First-principles data

Compound & Case & Functional & Remark & Midgap formation energy [eV] & Energetically most favorable charge state, Fermi level halfway between VBM and CBM [e] \\
\hline
molybdite (MoO$_{3}$) & point defect Ar$_{i}$, using elemental reference phases for the atomic chemical potentials & rev-vdW-DF2 with HSE06 band edges & a lower state may be missing; not converged with the cell's size; not checked against measurements & 3.40 & 0.00 \\